[HSEsol] Sr2Cu4GeP3 (P-4m2, No. 115), neutral point defect V_P (5-fold site), 40 atoms/cell: density of states within about 0.4 eV of the Fermi energy = 0.206 states/eV per atom
[HISS] Ti3IrRh2 (1 1 0) (P4/mmm, No. 123), 8.2 Å slab: work function Φ = 4.40 eV
[DFT-HSE06] Pd3AuTe8 (C2/m, No. 12), point defect As_Au, 1 in every 4 substituted (remark: doubtful: the cell isn't fully relaxed): density of states within about 0.4 eV of the Fermi energy = 0.383 states/eV per atom
[DFT-HSE06] bismuth indate (R3c, No. 161), point defect Ti_Bi, 1 in every 8 substituted: theoretical occupied-unoccupied gap = 2.507 eV, net spin magnetization integrated over the cell = 1 μB, maximum local spin moment = 0.803 μB
[DFT-PBEsol] FrInO2 (I-42d), neutral Fr vacancy, 32-atom cell: net spin magnetization integrated over the cell = 1 μB, maximum local spin moment = 0.061 μB
[r2SCAN+rVV10] MoRu2Ni (P4/mmm, No. 123), point defect Au_Ru, 1 in every 16 substituted: density of states within about 0.4 eV of the Fermi energy = 0.769 states/eV per atom
[MACE-MPA-0 (machine-learned potential)] Sc6Sn2N (Fm-3m): atomic volume = 20.5 Å^3/atom
[r2SCAN+SOC] HfNb2V3N6 (P3m1, No. 156), neutral point defect Hf_Nb (site 2 of 2), 48-atom cell, μi = μi(pure element): E_form = -0.63 eV